DFT results

Within HSE, hexagonal Ge2Bi2Te5 (P-3m1) is found to have a theoretical band gap of 1.03 eV. AgInGeTe4 (I-4) was studied in evGW0@r2SCAN, where its theoretical band gap equals 1.30 eV. Within HSEsol, BaSr2ZrAl2O9 (P-3m1) is found to have a theoretical band gap of 0.00 eV. Within HSE, KAl2BiO6 (R3) (at 8 GPa) is found to have a theoretical band gap of 1.62 eV. Within DD-PBE0, tetragonal zircon BiVO4 (I41/amd) is found to have a theoretical band gap of 3.97 eV. SrCaAl (P4/nmm) was studied in HSEsol, where its theoretical band gap equals 0.00 eV. K2InGaH4 (Amm2) was studied in r²SCAN, where its theoretical band gap equals 1.35 eV. CaNbO3 (R-3c) was studied in GGA-PBEsol, where its theoretical band gap equals 0.00 eV. Within HSE, SrCa3Te2S2 (Cmmm) is found to have a theoretical band gap of 2.73 eV. Tl2HgSiSe4 (I-42m) (-1.5% biaxial strain in the (100) plane) was studied in GGA-PBEsol, where its theoretical band gap equals 0.60 eV. Within DD-RSH-CAM, K7TaO6 (R3) is found to have a theoretical band gap of 5.29 eV. Within DSH, ZrSnPtS4Se2 (Cm) is found to have a theoretical band gap of 1.39 eV.